Experimentally, bulk NbO4Y (C2/c) has an optical gap of 4.3 eV (luminescence excitation spectrum). a (010)-oriented NbO4Y surface (space group P2/c, No. 13) (5.4 Å film) was studied in r2SCAN+D3(BJ), where its calculated band gap equals 4.47 eV. Within HSE06, a (110)-oriented AuPtW surface (space group P4/nmm, No. 129) (9.8 Å film) is found to have a calculated band gap of 0.00 eV. Within PBEsol, a (001)-oriented AlCaGa2InIr surface (space group Pmma, No. 51) (7.1 Å film) is found to have a calculated band gap of 0.00 eV. Within LDA, AuBa2O4 (space group I4/mmm, No. 139) is found to have a calculated band gap of 0.00 eV. a (100)-oriented In2Rh2Zn surface (space group P4/mbm, No. 127) (9.8 Å film) was studied in HSE06, where its calculated band gap equals 0.00 eV. a (11-20)-oriented AlBaZn2 surface (space group R-3m, No. 166) (8.8 Å film) was studied in HSE12s, where its calculated band gap equals 0.00 eV. Within HISS, a (100) slab of Mo4Nb3W4 (about 14 Å thick (on the ordered crystal's own axes), with Ta for the outermost W) is found to have a calculated band gap of 0.00 eV. Within r2SCAN+rVV10, a (100)-oriented AlMg4Pd surface (space group I422, No. 97) (10.1 Å film) is found to have a calculated band gap of 0.00 eV. Within r²SCAN, a (001)-oriented FePt2V surface (space group Pmmn, No. 59) (9.4 Å film) (remark: doubtful) is found to have a calculated band gap of 0.00 eV. Hf4SbAs2P (space group P-6m2) was studied in vdW-DF3-opt1, where its calculated band gap equals 0.00 eV. Pt10GeSi4 (space group C2/m) was studied in HSE06, where its calculated band gap equals 0.00 eV. TiMnPtAl (space group F-43m) was studied in PBEsol+DMFT, where its calculated band gap equals 0.00 eV. Cu2InRh (space group I-4m2, No. 119) was studied in HSE06, where its calculated band gap equals 0.00 eV. The (100) surface of IrCo7Ni2 (space group C2/m) (18.7 Å film) was studied in HISS, where its calculated band gap equals 0.00 eV. a (110)-oriented Ga2NP surface (space group Pmc21, No. 26) (12.1 Å film) was studied in PBEsol, where its calculated band gap equals 1.14 eV. a (100)-oriented KSTl surface (space group P21/m, No. 11) (5.6 Å film) was studied in PBEsol, where its calculated band gap equals 1.60 eV. Within HSE06, a (110)-oriented AsPdRu surface (space group F-43m, No. 216) (6.1 Å film) is found to have a calculated band gap of 0.00 eV. a (10-10)-oriented GeSi2Ti3Zr3 surface (space group P-62m, No. 189) (12.2 Å film) was studied in HSE06, where its calculated band gap equals 0.00 eV. a (010)-oriented Ge4Ru2Y3 surface (space group C2/m, No. 12) (4.3 Å film) was studied in HSE06, where its calculated band gap equals 0.00 eV. a (100)-oriented Ge2HfSc2 surface (space group P4/mbm, No. 127) (14.2 Å film) was studied in r²SCAN, where its calculated band gap equals 0.00 eV. Within HISS+SOC, a (11-20)-oriented Cu2Ga2MgSc surface (space group P-3m1, No. 164) (6.4 Å film) is found to have a calculated band gap of 0.00 eV. Within HSEsol, KLiO (space group Cmce, No. 64) is found to have a calculated band gap of 3.93 eV. Within r2SCAN+rVV10, the (11-20) surface of CoNi2Cu5 (space group R3m) (5.0 Å film) is found to have a calculated band gap of 0.00 eV. The (10-10) surface of LaAg3Sb2 (space group P-3m1) (12.0 Å film) was studied in HSE06, where its calculated band gap equals 0.00 eV.